Calculated properties

Cs3C14 (C2/m), element: C; r2SCAN; mean screening shift of C 1s: -0.78 eV